When ordered Mg0.5Cd0.5Te(11-20) [R3m] (film 9.3 angstroms in thickness) is calculated with MACE-MPA-0 (machine-learned potential), the E_surf is 0.23 J m⁻².
When a V_Cr⁰ center in CrMoN2 [Pmm2] (32 atoms per supercell, pure elements as reference) is calculated with PET-OMat-S (machine-learned potential), the formation energy E_f is 0.68 eV.
We ran rVV10 on a Hg_i⁰ center in montroydite (mercury(II) oxide) [Pnma] (32-atom simulation cell) and found that its calculated width of the largest electronic gap close to E_F is 0.514 eV and its calculated gap between the highest occupied and lowest unoccupied levels is 0.341 eV. Experimentally, undoped HgO (Pnma) has a band gap of 2.2 eV.
When scandium aluminate(100) [C2/m] (film 10.6 angstroms in thickness) is calculated with DFT-PBE, the E_surf is 1.57 J m⁻².
When a Cu_i⁰ center in NbO5V [Cc] (28 atoms per supercell, pure elements as reference) is calculated with DFT-PBEsol, the formation energy E_f is 0.76 eV.
When CuP2Sc [P4/nmm] is calculated with MACE-MPA-0 (machine-learned potential), the frequency of the lowest Γ-point optical mode (negative values denote imaginary frequencies) is -116.2 1/cm.
When a neutral Hf vacancy (next to 6 P and 3 Ti) in Hf2Ti2P3 [R3] (28-atom cell) is calculated with DFT-PBE, the average outward breathing displacement of the defect's nearest neighbours is -0.043 Å and the greatest distance moved by any host atom is 0.097 Å.
We ran DFT-PBE on ordered TaAs0.5P0.5 [P-6m2] and found that its cell parameter a is 3.366 Å, its lattice parameter c is 6.832 Å, its ρ is 11.59 g cm⁻³, its average nearest-neighbour interatomic distance is 2.563 Å and its separation of the closest pair of atoms is 2.539 Å.
We ran DFT-r2SCAN on InGaAl2O6 [R3] (remark: doubtful) and found that its hole effective mass (harmonic mean over directions) is 2.249 m_e.
When the (010) surface of PtZnGa2Al2 [R3m] (8.4 Å film) is calculated with DFT-PBEsol, the average nearest-neighbour interatomic distance is 2.509 Å, the slab thickness d between the centres of the outermost atoms is 6.608 Å and the separation of the closest pair of atoms is 2.446 Å.
When Fe3Mn [Cmmm] is calculated with optB88-vdW, the magnetic moment per atom is 1.83 μ_B/atom.
We ran rVV10 on ordered TiSe0.5S0.5(100) [Imm2] (film 4.9 angstroms in thickness) and found that its vacuum work function is 4.10 eV.
When a Sn_Zn center (site 2 of 3) in ordered Mg0.5Zn0.5O [P3m1] (1 in every 9 substituted) is calculated with DFT-PBE, the cell parameter a is 3.320 Å, the lattice parameter c is 15.81 Å, the average distance from the impurity site to the 4 nearest atoms is 2.298 Å and the atomic volume change ΔΩ/Ω_0 is 2.394 %.
We ran DFT-PBEsol on 6H-zinc sulphide(10-10) [P6_3mc] (film 4.4 angstroms in thickness) and found that its ionisation energy is 4.93 eV. As measured, ZnS (phase not stated) has an ionisation energy of 7.5 eV (photothreshold).
We ran PBE+D3(BJ) on a sheet of GaS [R-3m] (1 layer) and found that its heat of formation is -0.68 eV per atom.
When Cu2NiSn(010) [P2_1/m] (film 6.4 angstroms in thickness) is calculated with DFT-PBEsol, the density of states N(E) averaged over approximately E_F ± 0.2 eV is 0.523 states/eV per atom.